Computed values

With r2SCAN+rVV10, we obtain for charge-compensated Al/Y co-doped polar orthorhombic HfO$_{2}$ (Pca2_1) with Al on 3.12% and Y on 3.12% of cation sites and vacancies on 1.56% of O sites (fully relaxed, single Hf$_{30}$AlYO$_{63}$ SQS) (remark: not checked against measurements) a mean electronic dielectric constant of 4.63.

With a mean-field microkinetic model on RPBE//rev-vdW-DF2 (worse than guessing on published processes), we obtain for thermal ALD of Mo on Mo(110) from Mo(C6H6)(CO)3, then HCOOH (doses: 10 Pa for 2 s then 100 Pa for 10 s, with 5 s purges) (remark: this model missed its lab check; the model has no sink for the precursor's carbon, so any that stays limits growth; saturation is unsure, as dense layers rebuild the surface; self-limited growth, with solid Mo4O11 favoured) a net GPC (Mo, 100 °C) of 1.5 atoms/nm².